Formula; Symmetry; Functional; Result
LaYGaGe; Amm2; r2SCAN; "magnitude of e²qQ/h at the Ge site 23.3 MHz; highest ν_NQR(Ge) 3.58 MHz"
LaAu2ZnSi; I-4m2; r2SCAN; "magnitude of e²qQ/h at the Au site 165 MHz; highest ν_NQR(Au) 89.7 MHz"